perovskite-type CaZrO3, (001)-oriented film under +2% biaxial strain, space group P21/m, pseudocubic setting with a ≤ b by PBEsol on r2SCAN+rVV10 geometries (remark: this method missed its lab check) → a-axis high-frequency permittivity ε∞ 4.71, bb component of the electronic dielectric tensor 4.65, ε^∞_cc 4.69
Nb_Si in the Mo(110)/a-SiO2/Mo(110) stack with 1.8 excess O per nm², distance 2.6 Å to the electrode's outermost atomic plane, interface 1, bonds to 4 O, 8.9×10¹³ cm⁻² by LAK (remark: one site in one model) → change in the electrode's Bader electron count caused by the defect -0.25, QTAIM atomic charge of Nb 2.13 e
otherwise hydrogen-covered silicon (110) face, band of the Si-H stretch of SiH2 bonded to C and Si (2 modes per cell) at the reacting site after the step SiH3CH3(g) → SiH2CH3* + H* (at two bonded surface atoms (bare Si and bare Si)), A_cell = 1.3 nm² by r2SCAN+rVV10 (remark: not checked against measurements; this method's intensities are noisy on Si and Ge, and weak ones by twofold or more; the product may have lower forms) → IR band intensity per simulation cell (electric field along the surface normal) 3.4 km/mol
gaseous Cu(hfac)2(py), hfac: hexafluoroacetylacetonato, py: pyridine by PBE0-D3(BJ) → electric dipole moment 7.14 D, ε_HOMO -7.39 eV, calculated E_gap (HOMO-LUMO) 4.56 eV, ZPE correction to the electronic energy 594.6 kJ mol⁻¹, S°(298 K) 841 J/(mol K), harmonic frequency of the strongest IR band 1239 cm⁻¹
OH/H-terminated Ge(100)-(2×1), one of each per dimer, with all OH groups on the same side of the dimer row, reaction O-H* + SiMe3(NMe2) → O-SiMe3* + HNMe2 (first ligand exchange), lateral cell area of 1.28 nm² by ωB97M-V//r2SCAN+rVV10 (remark: not checked against measurements) → reactant adsorption energy (negative if bound) -0.79 eV, ΔE_rxn from the separated reactants to the separated products -0.95 eV, pre-desorption reaction energy, from separated reactants to adsorbed products -1.29 eV, desorption energy of the gaseous product 0.35 eV
bare Ru(0001) surface, HfCl4 adsorbed on a full inhibitor layer of 2,2,6,6-tetramethyl-3,5-heptanedione (enol) (bound by Hthd → C11H19O2* + ½ H2; 1.9 per nm²), slab cell with a surface area of 1.57 nm² by transition-state theory on optB88-vdW//r2SCAN+rVV10 (remark: not checked against measurements; with estimated vibrations) → molecular desorption activation energy from the local Arrhenius slope at 250 °C 0.52 eV, lg(k_des/s⁻¹), molecular desorption, T = 150 °C 10.3, lg(k_des/s⁻¹), molecular desorption, T = 250 °C 11.5, lg(k_des/s⁻¹), molecular desorption, T = 350 °C 12.3
a free-standing (110) film of 2 cation layers cut from tetragonal (P42/nmc) Hf0.5Zr0.5O2, indexed on a 3.6 × 3.6 × 5.2 Å cell, Hf and Zr in alternate planes, with 2 × (O replaced by 2 F) on each face per 26 Å² cell by PBEsol on r2SCAN+rVV10 geometries (remark: not checked against measurements; the film left that phase as it relaxed, and what it became depends on the search) → slab excess energy over the bulk crystal and isolated HF and H2O at 0 K, divided by the combined area of both faces -1.394 J m-2, excess energy over the bulk monoclinic (P21/c) polymorph and free HF and H2O molecules at 0 K -1034.0 meV per cation, absolute vacuum-level difference between the two surfaces 0.00 eV
a-Al2O3-coated a-Si3N4, Si atom (bonded to 4 N at 1.72 to 1.91 Å; 4.4 Å into the amorphous Si3N4 from the interface) in a stack by PBEsol ΔSCF on HSE06 geometries (remark: atoms' shifts narrowly missed their lab check; one small model of the interface; the frozen core made Si's shifts 12% too large in test molecules) → Si 2p XPS peak shift towards higher binding energy from the average position inside the amorphous Si3N4 0.38 eV, Si 2p XPS shift (initial-state part, referenced to the average peak position inside the amorphous Si3N4 film) 0.45 eV, Si 2p binding-energy shift due to final-state effects (reference: average line inside the amorphous Si3N4 film) -0.07 eV
V_O near the a-HfO2/1L-WSe2 interface, layer: amorphous HfO2, distance from interface 2: 6.3 Å, bonded atoms: 3 Hf by TASK (remark: one site in one model; one charge is only metastable; the defect moves or rebonds away from this site; not converged with the cell's size; a lower structure may be missing; the same calculation in HSE06 missed its lab check) → CTL (+2/+1) referenced to the VBM of single-layer WSe2 3.83 eV, CTL (+2/0) referenced to the VBM of single-layer WSe2 2.64 eV
InGaZnO4 (amorphous, low density, 5.24 g/cm³), O atom (bonded to 1 Ga and 3 Zn; 2.82 Å from the defect) at an O vacancy holding one H (charge -1; as H on metal; the missing O was bonded to 2 In and 2 Zn; nearest metals Zn at 2.1 Å, In at 2.2 Å, In at 2.3 Å, Zn at 2.3 Å and Ga at 3.4 Å) by HSE06 on r2SCAN geometries (remark: such values missed their lab check; a learned potential made the glass; it may ionize in a larger cell; metals trap two of the electrons, and in HSE06 such forms are almost never as stable as charge +1) → NQCC C_Q for ¹⁷O -3.15 MHz
aqueous speciation reaction [Zr(OH)4(H2O)2] + C2H4O3 = [Zr(C2H2O3)(OH)2(H2O)3] + H2O, ligand, in any protonation state: glycolate by r2SCAN-D4/SMD//B3LYP-D4 with 12 explicit outer waters (remark: not checked against measurements, and ωB97M-V/SMD's mean absolute error on binding constants is 1.8 log units) → log K at 25 °C 9.7
3C-silicon carbide, Co(Si) defect, N_defect = 1e20 cm^-3, charge state +1, free-carrier scattering omitted by r2SCAN + T-matrix and Boltzmann transport (remark: this method missed its lab check on dopants that give free carriers) → mean phonon-defect scattering rate at 2 THz (mass perturbation only) 0.087 ns⁻¹, mean phonon-defect scattering rate at 3 THz (mass perturbation only) 0.53 ns⁻¹, mean phonon-defect scattering rate at 4 THz (mass perturbation only) 2.2 ns⁻¹, mean phonon-defect scattering rate at 6 THz (mass perturbation only) 30 ns⁻¹, mean phonon-defect scattering rate at 8 THz (mass perturbation only) 110 ns⁻¹, mean phonon-defect scattering rate at 12 THz (mass perturbation only) 43 ns⁻¹
interstitial N at the (101)[010] symmetric tilt grain boundary in θ-CuAl2, one solute atom per 0.92 nm² by r2SCAN (remark: not checked against measurements; a lower structure of the clean boundary exists) → ΔW_sep per solute atom (Rice-Wang), solute at the most stable site of either fracture surface, negative for embrittlement 0.65 eV, segregation-induced change in ideal work of fracture per unit area, solute at its most stable site on either fracture surface 0.11 J m-2, fracture-surface segregation energy, lowest over the sites of both surfaces, relative to interstitial solute in bulk CuAl2 (negative = attractive) 0.13 eV
an O vacancy holding one H in amorphous In-Ga-Zn oxide (In:Ga:Zn = 10:1:1), charge 0, with H bonded to Ga at 1.61 Å, and 2.68 Å from the nearest O by r2SCAN (remark: a learned potential made the glass) → net atomic charge of H from Bader analysis -0.45 e
rhombohedral antimony(III) telluride, I(Te) defect, 6c Wyckoff site, 3 Sb neighbors, mean distance 3.00 Å by HSE06 + a hydrogenic model with r2SCAN's band mass (remark: an unsure finite-size correction; spin-orbit coupling matters here, and is left out; this method missed its lab check) → donor level (+/0) above Ev 0.43 eV, donor level (+/0) below Ec 0.00 eV
gaseous SnFI3, name: fluorotriiodotin by binary-encounter-Bethe (BEB) theory on Hartree-Fock orbitals with an ωB97M-V threshold (remark: not checked against measurements) → electron-impact total ionization cross section (TICS) at 70 eV 18.1 Å², electron-impact total ionization cross section (TICS) at 100 eV 16.8 Å², electron-impact total ionization cross section (TICS) at 200 eV 12.6 Å², electron-impact total ionization cross section (TICS) at 500 eV 7.04 Å², electron-impact total ionization cross section (TICS) at 1000 eV 4.20 Å²